First-principles data

Substitutional Si on the Ga site adjacent to a missing Ga atom (Si_Ga–v_Ga) in GaP (charge -1, spin 1/2, about C1 symmetry, nucleus: P with 4 Ga at 2.36 to 2.40 Å, 3.84 Å from the atom with the most spin) was studied in r²SCAN on HSE06 geometries (remark: the isotropic part lacks core polarization), where its ³¹P Fermi contact hyperfine constant equals 50.3 MHz and its dipolar ³¹P hyperfine coupling T (A∥ = A_iso + 2T) equals 17.6 MHz.